{"formula": "an adlayer of CH3C on Mo(110)", "case": "1.12 nm² cell", "xc": "rev-vdW-DF2", "mean formation energy per adsorbate (8.9 per nm², against CH4(g) and H2(g)) [eV]": 1.12, "mean formation energy per adsorbate (9.8 per nm², against CH4(g) and H2(g)) [eV]": 1.30, "mean formation energy per adsorbate (10.7 per nm², against CH4(g) and H2(g)) [eV]": 1.47}
{"formula": "an adlayer of CH on Ru(10-15)", "case": "1.35 nm² cell", "xc": "RPBE//rev-vdW-DF2", "mean formation energy per adsorbate (13.3 per nm², against CH4(g) and H2(g)) [eV]": 1.38, "mean formation energy per adsorbate (14.8 per nm², against CH4(g) and H2(g)) [eV]": 1.55}
{"formula": "layer of N(CH3)2 adsorbed on the silicon/titanium-terminated (131) face of TiSi2 in the C54 structure (indexed with a < b < c)", "case": "lateral cell area: 1.11 nm²", "xc": "r2SCAN+rVV10//rev-vdW-DF2", "remark": "not checked against measurements", "mean formation energy per adsorbate (0.9 per nm², against CH4(g), NH3(g) and H2(g)) [eV]": 0.93, "mean formation energy per adsorbate (1.8 per nm², against CH4(g), NH3(g) and H2(g)) [eV]": 0.91, "mean formation energy per adsorbate (2.7 per nm², against CH4(g), NH3(g) and H2(g)) [eV]": 0.90, "mean formation energy per adsorbate (3.6 per nm², against CH4(g), NH3(g) and H2(g)) [eV]": 1.02, "mean formation energy per adsorbate (4.5 per nm², against CH4(g), NH3(g) and H2(g)) [eV]": 1.16, "mean formation energy per adsorbate (5.4 per nm², against CH4(g), NH3(g) and H2(g)) [eV]": 1.34}
{"formula": "atomic fluorine adsorbed as a layer on Ir(111)", "case": "lateral cell area: 1.03 nm²", "xc": "rev-vdW-DF2", "mean formation energy per adsorbate (1.0 per nm², against F2(g)) [eV]": -2.46, "mean formation energy per adsorbate (3.9 per nm², against F2(g)) [eV]": -2.46, "mean formation energy per adsorbate (5.8 per nm², against F2(g)) [eV]": -2.44, "mean formation energy per adsorbate (7.8 per nm², against F2(g)) [eV]": -2.44, "mean formation energy per adsorbate (9.7 per nm², against F2(g)) [eV]": -2.42, "mean formation energy per adsorbate (11.6 per nm², against F2(g)) [eV]": -2.42}
{"formula": "atomic N overlayer on the Co-Si co-terminated (110) face of CoSi2", "case": "lateral cell area: 1.21 nm²", "xc": "RPBE//rev-vdW-DF2", "remark": "not checked against measurements; the surface itself rearranges; lies above a mixture of thinner and denser layers in rev-vdW-DF2; may be far too high, as forms that rebuild the surface were set aside", "mean formation energy per adsorbate (9.9 per nm², against N2(g)) [eV]": -0.03, "mean formation energy per adsorbate (13.2 per nm², against N2(g)) [eV]": 0.00}
{"formula": "OH adsorbate layer on the Al-terminated (110) surface of γ-TiAl", "case": "lateral cell area: 1.37 nm²", "xc": "r2SCAN+rVV10//rev-vdW-DF2", "remark": "not checked against measurements; the slab's lower magnetic state isn't used", "mean formation energy per adsorbate (0.7 per nm², against H2O(g) and H2(g)) [eV]": -1.33, "mean formation energy per adsorbate (2.2 per nm², against H2O(g) and H2(g)) [eV]": -1.53, "mean formation energy per adsorbate (8.8 per nm², against H2O(g) and H2(g)) [eV]": -1.55, "mean formation energy per adsorbate (11.0 per nm², against H2O(g) and H2(g)) [eV]": -1.56, "mean formation energy per adsorbate (13.1 per nm², against H2O(g) and H2(g)) [eV]": -1.55}
{"formula": "an adlayer of atomic Ti on Si-terminated TiSi(210) (axes b < c < a)", "case": "0.97 nm² cell", "xc": "r2SCAN+rVV10//rev-vdW-DF2", "remark": "not checked against measurements", "mean formation energy per adsorbate (1.0 per nm², against Ti(s)) [eV]": 0.99}
{"formula": "adsorbed layer of CH on Si-terminated NiSi2(111)", "case": "lateral cell area: 1.15 nm²", "xc": "RPBE//rev-vdW-DF2", "remark": "not checked against measurements; the surface itself rearranges", "mean formation energy per adsorbate (5.2 per nm², against CH4(g) and H2(g)) [eV]": 1.95, "mean formation energy per adsorbate (9.5 per nm², against CH4(g) and H2(g)) [eV]": 2.01, "mean formation energy per adsorbate (10.4 per nm², against CH4(g) and H2(g)) [eV]": 2.13}
{"formula": "atomic Si adlayer on Ni/Si-terminated NiSi(111)", "case": "lateral cell area: 1.16 nm²", "xc": "RPBE//rev-vdW-DF2", "remark": "not checked against measurements", "mean formation energy per adsorbate (0.9 per nm², against SiH4(g) and H2(g)) [eV]": -0.48, "mean formation energy per adsorbate (2.6 per nm², against SiH4(g) and H2(g)) [eV]": -0.46, "mean formation energy per adsorbate (13.0 per nm², against SiH4(g) and H2(g)) [eV]": 0.02}
{"formula": "NH2/Rh(211)", "case": "lateral cell area: 1.07 nm²", "xc": "optB88-vdW//rev-vdW-DF2", "remark": "the surface itself rearranges; at best metastable in rev-vdW-DF2", "mean formation energy per adsorbate (17.8 per nm², against NH3(g) and H2(g)) [eV]": 0.45}
{"formula": "an adlayer of atomic I on Si-terminated tetragonal MoSi2(112)", "case": "1.24 nm² cell", "xc": "RPBE//rev-vdW-DF2", "remark": "not checked against measurements; the surface itself rearranges", "mean formation energy per adsorbate (5.6 per nm², against I2(g)) [eV]": -0.94, "mean formation energy per adsorbate (6.5 per nm², against I2(g)) [eV]": -0.78, "mean formation energy per adsorbate (7.3 per nm², against I2(g)) [eV]": -0.67, "mean formation energy per adsorbate (8.1 per nm², against I2(g)) [eV]": -0.51, "mean formation energy per adsorbate (8.9 per nm², against I2(g)) [eV]": -0.30, "mean formation energy per adsorbate (9.7 per nm², against I2(g)) [eV]": -0.15}
{"formula": "an adlayer of HCOO on W(110)", "case": "1.14 nm² cell", "xc": "optB88-vdW//rev-vdW-DF2", "remark": "a forced packing, past saturation", "mean formation energy per adsorbate (9.7 per nm², against H2O(g), CH4(g) and H2(g)) [eV]": 0.41, "mean formation energy per adsorbate (10.5 per nm², against H2O(g), CH4(g) and H2(g)) [eV]": 0.66, "mean formation energy per adsorbate (11.4 per nm², against H2O(g), CH4(g) and H2(g)) [eV]": 1.00}
{"formula": "adsorbed layer of CHC on Al-terminated Al3Ta(110)", "case": "lateral cell area: 1.4 nm²", "xc": "RPBE//rev-vdW-DF2", "remark": "not checked against measurements; the surface itself rearranges; may be far too high, as forms that rebuild the surface were set aside", "mean formation energy per adsorbate (10.8 per nm², against CH4(g) and H2(g)) [eV]": 4.29}
{"formula": "δ-Ni2Si(100) (axes b < a < c), Ni-terminated, with an atomic F adlayer", "case": "lateral cell area: 1.05 nm²", "xc": "optB88-vdW//rev-vdW-DF2", "remark": "not checked against measurements", "mean formation energy per adsorbate (1.0 per nm², against F2(g)) [eV]": -3.60, "mean formation energy per adsorbate (3.8 per nm², against F2(g)) [eV]": -3.55}